{"formula": "hydroxylated α-cristobalite SiO2(101) (4.9 OH/nm², single silanols)", "case": "etch step (*O)2SiF2 + FNO(g) → (*O)SiF3 + *ONO (FNO breaking the Si-O back bond; once the site has reacted with 1 HF), in-plane cell area of 1.63 nm²", "xc": "HSE06-D3(BJ)//r²SCAN+rVV10", "computed gap between the highest occupied and lowest unoccupied levels of the thin slab before reaction, including surface states [eV]": 7.72, "vacuum-aligned HOMO level of the starting slab [eV]": -9.16, "lowest unoccupied level of the slab relative to the vacuum level before reaction [eV]": -1.44, "computed post-reaction thin-slab bandgap (products adsorbed, surface states included) [eV]": 4.80}
{"formula": "gaseous GeF(NH2)3", "case": "name: triaminofluorogermane", "xc": "ωB97M-V//ωB97X-D3(BJ)", "remark": "the ion is at best metastable", "rms radius of the anion orbital holding the extra electron after geometry relaxation [Å]": 2.0}
{"formula": "vacancy-compensated Fe-doped Pca2₁ HfO2, Fe on 6.25% of cation sites and vacancies on 1.56% of O sites", "case": "zero pressure, one Hf30Fe2O63 SQS", "xc": "r²SCAN+rVV10", "mass density [g cm⁻³]": 10.178, "effective polar phonon frequency ω_eff [1/cm]": 301}
{"formula": "H_i in low-density a-InGaZnO4 (ρ = 5.24 g/cm³)", "case": "mean of 4 sites, each with 2 In nearest neighbours", "xc": "hybrid DFT (HSE06)", "remark": "a learned potential made the glass; probably too shallow; leaves out levels buried in the valence band", "occupied Kohn–Sham level of H with respect to the conduction-band bottom at charge -1 [eV]": -1.92}